Task: estimate the r2SCAN+rVV10 result for ZnBe3Te4 (space group I-42m).
Answer: D_calc 5.25 g/cm³, energy relative to competing phases 9 meV per atom and energy of cohesion 3.38 eV/atom

Task: estimate the r2SCAN result for Ti2NbB6 (space group R-3m).
Answer: D_calc 5.34 g/cm³, energy relative to competing phases -7 meV per atom, energy of cohesion 6.90 eV/atom and N(E_F) 0.23 per eV per atom

Task: estimate the r2SCAN+rVV10 result for bismuth pyrotitanate (space group P212121, #19).
Answer: D_calc 7.37 g/cm³, energy relative to competing phases 23 meV per atom and energy of cohesion 5.65 eV/atom

Q: What does r2SCAN give for CaSi3F (space group P-3m1, #164)?
A: The D_calc is 2.52 g/cm³, the energy relative to competing phases is 34 meV per atom and the energy of cohesion is 4.76 eV/atom.

Q: What does r2SCAN give for Y2Sc2Zr2BeB11 (space group P-6m2, #187)?
A: The D_calc is 4.83 g/cm³, the energy relative to competing phases is 74 meV per atom and the N(E_F) is 0.28 per eV per atom.

Q: What does rev-vdW-DF2 give for K4Sr3Bi(CO3)4SeF3 (space group Pmm2, #25)?
A: The D_calc is 3.47 g/cm³ and the energy relative to competing phases is 60 meV per atom.

Task: estimate the r2SCAN result for Co3AlO6 (space group R-3).
Answer: D_calc 5.88 g/cm³, energy relative to competing phases 25 meV per atom and energy of cohesion 5.28 eV/atom

Q: What does r2SCAN give for Be2B2O5 (space group C2, #5)?
A: The D_calc is 3.21 g/cm³ and the energy of cohesion is 6.45 eV/atom.

Q: What does revTPSS give for PdCu3Be4 (space group I4/mmm, #139)?
A: The D_calc is 6.97 g/cm³ and the N(E_F) is 0.28 per eV per atom.

Task: estimate the revTPSS result for ordered Ta0.5Nb0.5Ni3 (space group P4/mmm, #123).
Answer: D_calc 10.93 g/cm³ and N(E_F) 0.39 per eV per atom

Task: estimate the r2SCAN+U result for chromium tantalate (space group Cmmm, #65).
Answer: D_calc 7.57 g/cm³ and energy relative to competing phases 24 meV per atom

Task: estimate the r2SCAN result for Nb7N8 (space group Fm-3m).
Answer: D_calc 7.64 g/cm³, energy relative to competing phases 146 meV per atom, energy of cohesion 6.71 eV/atom and N(E_F) 0.50 per eV per atom

Q: What does r2SCAN give for V5MoGeSi (space group Pmm2)?
A: The D_calc is 7.03 g/cm³, the energy relative to competing phases is 6 meV per atom, the energy of cohesion is 5.12 eV/atom and the N(E_F) is 1.11 per eV per atom.

Q: What does r2SCAN give for Ga2WN4 (space group R-3, #148)?
A: The D_calc is 6.56 g/cm³, the energy relative to competing phases is 90 meV per atom and the energy of cohesion is 5.17 eV/atom.

Task: estimate the r2SCAN+rVV10 result for LiCaTiWO6 (space group R3, #146).
Answer: D_calc 5.68 g/cm³, energy relative to competing phases 81 meV per atom, energy of cohesion 6.30 eV/atom and N(E_F) 0.23 per eV per atom

Task: estimate the r2SCAN result for CoAl2 (space group Fm-3m).
Answer: D_calc 4.23 g/cm³, energy relative to competing phases 243 meV per atom and N(E_F) 0.63 per eV per atom

Task: estimate the r2SCAN+U result for ZnNi4O8 (space group Imm2, #44).
Answer: D_calc 5.43 g/cm³ and energy relative to competing phases 78 meV per atom

Q: What does r2SCAN+rVV10 give for LaZnSnAs (space group I4/mmm, #139)?
A: The D_calc is 6.97 g/cm³, the energy relative to competing phases is 167 meV per atom, the energy of cohesion is 3.87 eV/atom and the N(E_F) is 0.32 per eV per atom.

Experimentally, Rb2Si2O5 (amorphous) has a density of 3.275 g/cm³.
Q: What does r2SCAN give for rubidium disilicate (space group P42/nmc, #137)?
A: The D_calc is 3.13 g/cm³, the energy relative to competing phases is 35 meV per atom and the energy of cohesion is 5.48 eV/atom.

Q: What does r2SCAN+rVV10 give for Ag2Sn2Te3 (space group R-3m)?
A: The D_calc is 6.96 g/cm³, the energy relative to competing phases is 23 meV per atom and the energy of cohesion is 3.12 eV/atom.

Q: What does r2SCAN give for Al2HfO5 (space group Cmcm)?
A: The D_calc is 5.89 g/cm³, the energy relative to competing phases is 99 meV per atom and the energy of cohesion is 6.88 eV/atom.

Q: What does r2SCAN+rVV10 give for HfAs2S2 (space group R-3m, #166)?
A: The D_calc is 5.43 g/cm³ and the energy of cohesion is 4.87 eV/atom.

Task: estimate the r2SCAN result for LiAlGe2Si5As2 (space group C2/m).
Answer: D_calc 3.32 g/cm³, energy relative to competing phases 46 meV per atom and energy of cohesion 4.01 eV/atom

Q: What does r2SCAN+rVV10 give for Rb2LiYCl6 (space group Fm-3m, #225)?
A: The D_calc is 2.96 g/cm³, the energy relative to competing phases is 2 meV per atom and the energy of cohesion is 4.03 eV/atom.

Q: What does r2SCAN+rVV10 give for Sr3SnI2 (space group C2/c, #15)?
A: The D_calc is 4.45 g/cm³, the energy relative to competing phases is 8 meV per atom and the energy of cohesion is 3.39 eV/atom.

Task: estimate the r2SCAN result for K3Ba4AgZr4Nb4O24 (space group P-43m).
Answer: D_calc 5.69 g/cm³, energy relative to competing phases 9 meV per atom and energy of cohesion 6.36 eV/atom

Task: estimate the r2SCAN+rVV10 result for In2TeO5 (space group P-1).
Answer: D_calc 6.71 g/cm³, energy relative to competing phases 124 meV per atom and energy of cohesion 4.27 eV/atom

Q: What does r2SCAN give for NaLiB2C2 (space group P-6m2)?
A: The D_calc is 2.46 g/cm³, the energy relative to competing phases is 16 meV per atom and the energy of cohesion is 5.32 eV/atom.

Task: estimate the r2SCAN result for Y8CP6 (space group Fm-3m, #225).
Answer: D_calc 4.26 g/cm³, energy relative to competing phases 20 meV per atom, energy of cohesion 5.62 eV/atom and N(E_F) 0.26 per eV per atom

Task: estimate the r2SCAN result for YMg7 (space group P-6m2, #187).
Answer: D_calc 2.21 g/cm³, energy relative to competing phases 53 meV per atom, energy of cohesion 2.01 eV/atom and N(E_F) 0.56 per eV per atom

Q: What does r2SCAN+U give for Li7V2O6F3 (space group C2/m, #12)?
A: The D_calc is 3.34 g/cm³ and the energy relative to competing phases is 22 meV per atom.

Task: estimate the r2SCAN result for ZrRhAs (space group F-43m, #216).
Answer: D_calc 7.98 g/cm³, energy relative to competing phases 9 meV per atom and energy of cohesion 5.82 eV/atom